Ba2SrH3O3Br3 in #146; HSE06+BSE; refractive index at λ = 589 nm from the Bethe–Salpeter equation 1.917